Simulation summary

1. GaAlN2 (space group P4/mmm, No. 123), (1 1 0) surface plane, 12.4 Å thick film: HSE06@PBE VBM depth below vacuum 5.11 eV
2. Sc3AlN4 (space group R-3m, No. 166), neutral scandium vacancy (V_{Sc}) (site 1 of 2), 32-atom host supercell, chemical potentials taken from the elemental phases: MACE-MPA-0 (machine-learned potential) formation energy E_f 8.15 eV
3. Sn3S4Se2, free-standing 2D crystal: PBEsol lattice constant a 3.702 Å, b 19.22 Å, out-of-plane distance between the outermost atoms 3.108 Å
4. SbAs (space group R3m), (11-20) surface, 4.0 Å film: LDA mean nearest-neighbour (NN) spacing 2.673 Å, distance between the top and bottom atomic planes of the slab 2.151 Å, minimum nearest-neighbour distance 2.673 Å
5. RhCo (space group R-3m, No. 166), (11-20) surface plane, 7.8 Å thick film: PBEsol mean density of states in a window of roughly ±0.2 eV centred on EF 1.529 states/eV per atom, degree of spin polarisation around EF -19.60 %, largest atomic spin magnetic moment 1.899 Bohr magnetons
6. FeB-type YNi (space group Pnma, No. 62), (0 1 0) surface plane, 10.3 Å thick film: PBEsol mean density of states in a window of roughly ±0.2 eV centred on EF 0.722 states/eV per atom
7. HfSn2S6 (space group C2/m, No. 12), free-standing 2D crystal, 1 ML: PBE+D3(BJ) mean nearest-neighbour (NN) spacing 2.563 Å, out-of-plane distance between the outermost atoms 2.974 Å, lattice constant a 3.642 Å, b 19.04 Å
8. ScGa2Al3N6 (space group Cm, No. 8), neutral aluminum vacancy (V_{Al}) (site 1 of 3), 36-atom host supercell, chemical potentials taken from the elemental phases: PET-OMat-S (machine-learned potential) formation energy E_f 9.14 eV
9. CdHgZn2Se3S (space group Pm, No. 6): Stillinger-Weber (force field) Voigt–Reuss–Hill shear modulus 28.16 GPa, modulus of elasticity (Hill average) 73.92 GPa, max. Γ phonon freq. (computed cell) 411.0 1/cm, E_mix (ref. CdHgZn2S4 and CdHgZn2Se4, both Pm) 9.112 meV per atom
10. Hf3ZrSe4Te4, free-standing 2D crystal: PBEsol (remark: doubtful) WF 4.89 eV
11. SnSiGe8C2 (space group Cm, No. 8): PET-OMat-S (machine-learned potential) (remark: doubtful: the cell and its end members may not have kept one structure) E_mix (ref. SnGe4C and SiGe4C, both Cm) -56.95 meV per atom
12. W4S3O5, neutral oxygen vacancy (V_{O}) (site 3 of 4) in a sheet, 36-atom host supercell, chemical potentials taken from the elemental phases: LDA (remark: doubtful: it includes the strain energy of another functional's geometry) formation energy E_f 5.08 eV
13. CaMgCuS3 (space group P-62m, No. 189): PET-OMat-S (machine-learned potential) ΔEf -1.04 eV atom⁻¹
14. AgCoAl (space group I4mm, No. 107), (1 0 0) surface plane, 4.3 Å thick film: PBEsol mean nearest-neighbour (NN) spacing 2.442 Å, distance between the top and bottom atomic planes of the slab 3.595 Å, minimum nearest-neighbour distance 2.183 Å
15. Al4As3F3 (space group Cm, No. 8), (0 1 0) surface plane, 5.9 Å thick film: PBE conduction band minimum below the vacuum level 4.37 eV
16. Fe4Mn2CoPt (space group P4/mmm, No. 123): PET-OMat-S (machine-learned potential) volume per atom 12.1 Å^3/atom